Calculated properties

crystal	system	functional	remark	¹⁷O C_Q [MHz]
amorphous InGaZnO4	O atom (bonded to 2 In and 1 Ga; 1.56 Å from the defect) at an O vacancy (charge +2; the missing O was bonded to 1 In, 1 Ga and 1 Zn; nearest metals In at 2.2 Å, Ga at 2.4 Å, Zn at 2.7 Å, Zn at 2.8 Å and In at 3.2 Å)	LAK on r2SCAN geometries	such values missed their lab check; a learned potential made the glass	5.75